* gaseous SiCl3(NiPr2)⁻, doublet, anion of: trichloro(diisopropylamino)silane: ωB97X-D3(BJ) largest Cl-Si-N angle 104 degrees
* gaseous SiCl3(NH2), name: aminotrichlorosilane: ωB97X-D3(BJ) largest Cl-Si-N angle 115 degrees
* gaseous SiCl3(NEtMe)⁻, doublet, anion of: trichloro(ethylmethylamino)silane: ωB97X-D3(BJ) largest Cl-Si-N angle 104 degrees